Formula & Symmetry & Case & Functional & Result \\
\hline
SnZnCu$_2$Se$_4$ & I$\bar{4}$2m & under uniaxial strain of -0.8% in the [110] direction & GGA-PBEsol & lowest zone-centre optic mode frequency (negative when imaginary) 56.11 cm-1 \\
Hf$_2$MgB$_6$ & P6/mmm & - & r²SCAN+SOC & cell volume per atom 10 Å3/atom \\